Nb3Au (Pm-3n), +0.5% biaxial strain in the (110) plane by DFT-HSE06 → computed band gap Eg 0.00 eV [expt.: unstrained Nb3Au (A15, Pm-3n): band gap 0 eV (a metal, no gap)]
YMoGa (P4/nmm) by DFT-PBEsol → computed band gap Eg 0.00 eV
Al₂IrPt (P4/mmm) by optB88-vdW → computed band gap Eg 0.00 eV
AsS₃Zn (C2/m) by DD-r2SCANH → computed band gap Eg 3.04 eV
Au₂Bi₂Sn (P2₁/m) by DFT-HSE06 → computed band gap Eg 0.00 eV
AsMgPSn (I2₁2₁2₁), using the MgGeAsP cell parameters by DFT-HSE06 → computed band gap Eg 1.70 eV
Na2HgSnSe4 (I-4) by DFT-HSE06 → computed band gap Eg 1.95 eV
pyrite-type N₂Si by DFT-HSE06 → computed band gap Eg 6.73 eV
calcium pyrotantalate (Fd-3m), -3% [111] uniaxial strain by B3LYP+SOC → computed band gap Eg 3.96 eV
Cu₂GaTi (P6₃/mmc) by rev-vdW-DF2 → computed band gap Eg 0.00 eV
SiZn (R-3m) by DFT-HSE06 (remark: doubtful: it relaxed to a cell whose proportions differ from the given one's by over 8%) → computed band gap Eg 0.00 eV
Al₃InP₂Sb₂ (P3m1), +0.5% [1-100] uniaxial strain by DFT (LDA) (remark: doubtful: the gap is so narrow that the bands may be crossed or inverted) → computed band gap Eg 0.04 eV